Simulation summary

With r2SCAN meta-GGA, we obtain for orthorhombic TcP3 in Pnma a formation energy per atom of -0.53 eV per atom.

With r2SCAN meta-GGA, we obtain for TiAs2 in I4/mcm a formation energy per atom of -0.65 eV per atom.

With r²SCAN+rVV10, we obtain for orthorhombic ReZrSc2C4 in Immm a formation energy per atom of -0.54 eV per atom.

Calculations on ScAuAl in P-62c with r2SCAN meta-GGA yield a formation energy per atom of -0.83 eV per atom.